Calculated properties

The reaction Si-O + HCl → Si-Cl + H-O of one molecule with one Si-O bond in borophosphosilicate glass with three B and two P to 14 Si (modelled as Si28B6P4O75) (at one 1.62 Å bond picked for a low transition state, with the attacked Si bonded to 4 O, and the leaving O to 2 Si at an angle of 137° to the bond) was studied in PBE0-D3(BJ) on r2SCAN+rVV10 geometries (remark: barely checked against measurements; the glass is a bond-switching model; probably about 0.2 eV too low, to judge by coupled cluster on molecules; a higher saddle may lie on the way), where its relative TS energy ΔE_TS (w.r.t. the gas-phase reactant and guest-free glass) equals 0.82 eV and its reaction barrier measured from the molecule's most stable state beside the bond equals 1.37 eV.

Within r2SCAN on r2SCAN+rVV10 geometries, the reaction Se-Se + H2O → Se-OH + H-Se of one molecule with one Se-Se bond in As₂Se₃ with an amorphous structure (one bond chosen as typical (2.37 Å), attacked Se coordinated by 1 Se and 1 As, leaving Se by 1 Se and 1 As, angle to the bond 101°) (remark: barely checked against measurements; a learned potential made the glass; probably about 0.2 eV too low, to judge by coupled cluster on molecules) is found to have a relative TS energy ΔE_TS (w.r.t. the gas-phase reactant and guest-free glass) of 1.63 eV and a reaction barrier measured from the molecule's most stable state beside the bond of 1.73 eV.

The reaction Si-O + CH3OH → Si-OCH3 + H-O of one molecule with one Si-O bond in HfSiO₄ with an amorphous structure (lowest of all such bonds tested) was studied in PBE0-D3(BJ) on r2SCAN+rVV10 geometries (remark: barely checked against measurements; a learned potential made the glass; probably about 0.2 eV too low, to judge by coupled cluster on molecules; the search is unsure in glasses with a metal; the molecule may have easier ways to react; the attacked bond doesn't fully break), where its relative TS energy ΔE_TS (w.r.t. the gas-phase reactant and guest-free glass) equals 0.39 eV.

Within PBE0-D3(BJ) on r2SCAN+rVV10 geometries, the reaction Mg-O + H2 → Mg-H + H-O of one molecule with one Mg-O bond in MgSiO₃ with an amorphous structure (for one 1.91 Å bond chosen for a low-energy transition state, attacked Mg bonded to 5 O, leaving O bonded to 1 Si and 2 Mg at 88° and 170° to that bond) (remark: barely checked against measurements; a learned potential made the glass; other bonds change too; probably about 0.2 eV too low, to judge by coupled cluster on molecules; the search is unsure in glasses with a metal; the attacked bond doesn't fully break) is found to have a relative TS energy ΔE_TS (w.r.t. the gas-phase reactant and guest-free glass) of 1.13 eV and a reaction barrier measured from the molecule's most stable state beside the bond of 1.22 eV.

The reaction Si-C + H2S → Si-SH + H-C of one molecule with one Si-C bond in amorphous Si₄₀C₄₄H₆₀ (SiC:H, [H] = 42 at.%) (one Si–C bond (1.9 Å, chosen for a low saddle-point energy), Si under attack 4-fold coordinated by C, leaving C 4-fold by Si at 86°, 121° and 122° to the bond) was studied in r2SCAN on r2SCAN+rVV10 geometries (remark: barely checked against measurements; the glass is a bond-switching model; probably about 0.2 eV too low, to judge by coupled cluster on molecules), where its relative TS energy ΔE_TS (w.r.t. the gas-phase reactant and guest-free glass) equals 1.71 eV and its reaction barrier measured from the molecule's most stable state beside the bond equals 1.04 eV.

Within rev-vdW-DF2 on r2SCAN+rVV10 geometries, the reaction Ge-Ge + HF → Ge-F + H-Ge of one molecule with one Ge-Ge bond in amorphous GeSe (at one 2.5 Å bond picked as typical, with the attacked Ge bonded to 2 Se and 2 Ge, and the leaving Ge to 2 Se and 2 Ge at angles of 92°, 99° and 144° to the bond) (remark: barely checked against measurements; a learned potential made the glass; probably about 0.2 eV too low, to judge by coupled cluster on molecules) is found to have a relative TS energy ΔE_TS (w.r.t. the gas-phase reactant and guest-free glass) of 1.48 eV and a reaction barrier measured from the molecule's most stable state beside the bond of 1.94 eV.

Within rev-vdW-DF2 on r2SCAN+rVV10 geometries, the reaction Nb-O + H2 → Nb-H + H-O of one molecule with one Nb-O bond in Nb₂O₅ with an amorphous structure (a single typical 2 Å bond between the attacked Nb (bound to 6 O) and the leaving O (bound to 2 Nb, bond angle 163°)) (remark: barely checked against measurements; a learned potential made the glass; probably about 0.2 eV too low, to judge by coupled cluster on molecules; the search is unsure in glasses with a metal; reducing the cations instead may be far more favourable; the attacked bond doesn't fully break; a higher saddle may lie on the way) is found to have a relative TS energy ΔE_TS (w.r.t. the gas-phase reactant and guest-free glass) of 1.79 eV and a reaction barrier measured from the molecule's most stable state beside the bond of 1.27 eV.

Within PBE0-D3(BJ) on r2SCAN+rVV10 geometries, the reaction Si-O + H2S → Si-SH + H-O of one molecule with one Si-O bond in amorphous Si₄₀O₄₀N₁₈C₁₀H₁₄ cell representing SiOCN with 11 at.% H (at one 1.68 Å bond picked for a low product, with the attacked Si bonded to 2 O, 1 N and 1 C, and the leaving O to 2 Si at an angle of 153° to the bond) (remark: barely checked against measurements; the glass is a bond-switching model; probably about 0.2 eV too low, to judge by coupled cluster on molecules) is found to have a relative TS energy ΔE_TS (w.r.t. the gas-phase reactant and guest-free glass) of 1.37 eV and a reaction barrier measured from the molecule's most stable state beside the bond of 2.03 eV.

The etch step (*Si)SiCl3 + Br(g) → *Si• + SiBrCl3(g) (Br• breaking the last Si-Si back bond; once the site has reacted with 2 Cl2) on Si(100)-(2×1), with one Cl on each dimer atom (1.18 nm² cell) was studied in HSE06-D3(BJ)//r2SCAN+rVV10 with a ωB97M-V cluster correction (remark: r2SCAN+rVV10 missed its lab check on barriers; a lower path may exist; includes the strain of a crowded layer; semilocal DFT tends to lower or remove radicals' barriers; without the halogen atom's spin-orbit coupling), where its transition-state energy relative to the separated reactants equals 0.59 eV.

Within r2SCAN+rVV10, the etch step (*N)SiF3 + HF(g) + HF(g) → *NH + HF(g) + SiF4(g) (HF breaking the last Si-N back bond, with a second HF as the proton's relay; once the site has reacted with 2 HF; the site also has a dative bond) on β-Si₃N₄(0001) surface with 6.0 NH₂ and 6.0 NH groups per nm² (1.50 nm² supercell) (remark: this method missed its lab check on barriers; a higher saddle may lie on the way; a lower path may exist; the reference surface relaxed to a lower form; the saddle covers only a later part of the step) is found to have a transition-state energy relative to the separated reactants of 0.34 eV.